With DFT (r2SCAN), we obtain for the (001) Ni8Sn2Sb surface (Immm) (5.5 Å thin film) a work function of 4.6 eV.
Calculations on CoNi2Ga6 (P-3m1) with DFT-PBEsol yield a density of states within about 0.4 eV of the Fermi level of 0.510 states/eV per atom.
With SCAN+rVV10, we obtain for Mg2RhIn (Cmcm) (remark: doubtful: it includes the strain energy of another functional's geometry) an energy of mixing from Rh3In and Mg3In in the P63/mmc structure of -281.9 meV/atom.
Calculations on OsCl4 (Cmmm) with DFT (LDA) yield a largest spin moment on one atom of 1.185 μB.
Calculations on a substitutional Nb impurity at the Ga site in wurtzite GaP (substituted fraction x = 1/18) with MACE-MPA-0 (machine-learned potential) yield a substitution energy of 1.1 eV.
With PBEsol+D3(BJ), we obtain for the (010) laurionite-type SrHOI surface (10.5 Å thin film) a computed band gap of 3.8 eV.
With DFT-PBEsol, we obtain for the (110) surface of Zr3In2Al (P4/mmm) (6.5 Å film) a work function of 3.9 eV.
With DFT-PBEsol, we obtain for neutral interstitial N in PuPd2Si2 (Fmmm) (30-atom host supercell) a density of states within about 0.4 eV of the Fermi level of 1.572 states/eV per atom, a spin polarisation near the Fermi level of 0.46 %, a net spin moment of the cell of 0.350 μB and a largest spin moment on one atom of 4.866 μB.
With DFT-PBEsol, we obtain for chalcopyrite CdSiP2 a volume of 21 Å³ per atom.
Calculations on a substitutional Bi impurity at the Sn site in Hf3C2Sn (P63/mmc) (substituted fraction x = 1/6) with HISS yield a density of states within about 0.4 eV of the Fermi level of 0.219 states/eV per atom.
With DFT (r2SCAN), we obtain for a substitutional Hf impurity at the Zr site (6-fold site) in Sc2Zr3C4 (C2/m) (substituted fraction x = 1/9) a lattice constant a of 11.07 Å, a lattice constant b of 3.326 Å, a lattice constant c of 8.238 Å, a mean distance from the doped site to its 6 nearest neighbours of 2.353 Å and a change in volume per atom of -0.399 %.
With DFT-PBEsol, we obtain for a slab model of the (11-20) surface of ScInS2 (about 7 Å thick, orientation given in the ordered crystal's axes, with selenium in place of the outermost sulfur) an electron affinity of 3.8 eV.
Calculations on a sheet of Hf3Ta2S2Se8 (Cm) (2 layers) with SG4 yield a density of states within about 0.2 eV of the Fermi level of 0.365 states/eV per atom.
Calculations on the (001) surface of CoNi4 (I4/m) (6.9 Å film) with DFT (r2SCAN) yield a net magnetic moment of 1.0 μB per atom.
Calculations on the (100) Hf2MoZn2 surface (Cmmm) (3.6 Å thin film) with BEEF-vdW (remark: doubtful: it includes the strain energy of another functional's geometry) yield a surface energy of 1.8 J/m².
Calculations on the (100) Rb2PdSe2 surface (Immm) (7.6 Å thin film) with DFT-PBEsol yield an electron affinity of 2.6 eV.
Calculations on the (110) NbAu2Ag surface (P4/mmm) (8.1 Å thin film) with DFT (LDA) (remark: doubtful: it includes the strain energy of another functional's geometry) yield a surface energy of 2.0 J/m².
Calculations on NbV4Pt5 (P4/mmm) with HISS yield a density of states within about 0.2 eV of the Fermi level of 0.429 states/eV per atom.
Calculations on a neutral vacant Ni site (6-fold site) in PdNi5Se8 (I-4m2) (28-atom host supercell) with hybrid DFT (HSE06) yield a density of states within about 0.4 eV of the Fermi level of 0.411 states/eV per atom.
With PET-OMat-S (machine-learned potential), we obtain for PtGe2 (Pnnm) a formation energy of -0.3 eV per atom.
With hybrid DFT (HSE06), we obtain for a substitutional Ge impurity at the Al site (next to 4 Al, 4 Nb and 4 Ti) in Ti3NbMoAl3 (P4mm) (substituted fraction x = 1/12) a density of states within about 0.4 eV of the Fermi level of 0.546 states/eV per atom.
With DFT-PBEsol, we obtain for Y5PtZn4 (P4/mmm) a lowest optical phonon at the zone centre (negative if imaginary) of 47.78 cm⁻¹.
Calculations on the (100) PdAu3In2 surface (C2/m) (5.9 Å thin film) with DFT (r2SCAN) (remark: doubtful: it includes the strain energy of another functional's geometry) yield a surface energy of 0.9 J/m².
Calculations on the (100) LaNiSiN surface (P4/nmm) (5.7 Å thin film) with BEEF-vdW yield a work function of 3.3 eV.
Calculations on NbGe2 (P6422) with OFR2 yield a density of states within about 0.2 eV of the Fermi level of 0.402 states/eV per atom.
With hybrid DFT (HSE06), we obtain for the (001) WAg surface (Cmme) (9.3 Å thin film) a work function of 4.5 eV.
With PBEsol+DMFT, we obtain for V substituting for Ta in ZrTaS2Te2 (P3m1) (1 in 4) a largest lasting moment of a d shell in the paramagnet of 2.734 μB and a largest instantaneous moment of a d shell of 2.988 μB.
Calculations on the (110) Ba2MgSeO6 surface (Fm-3m) (8.4 Å thin film) with hybrid DFT (HSE06) yield an electron affinity of 3.7 eV.
With DFT-PBEsol, we obtain for La5Pb2O12 (C2/m) a volume of 16 Å³ per atom.
Calculations on Mo2VO6 (P42/mnm) with DFT (r2SCAN) yield a net magnetic moment of 0.2 μB per atom.
Calculations on the (100) AgBGeO4 surface (I-4) (4.9 Å thin film) with DFT-PBEsol yield an electron affinity of 3.6 eV.
With DFT-PBEsol, we obtain for NbV5W4 (P4/mmm) a density of states within about 0.2 eV of the Fermi level of 0.977 states/eV per atom, a shear modulus (Hill average) of 58.66 GPa, a Young's modulus (Hill average) of 162.9 GPa, an elastic constant C11 of 373.8 GPa, an elastic constant C12 of 182.7 GPa and an elastic constant C13 of 179.4 GPa.